Calculated properties

compound; symmetry; functional; density of states within about 0.2 eV of the Fermi level [states/eV per atom]
orthorhombic InLuSn; No. 74; DFT-PBE; 0.516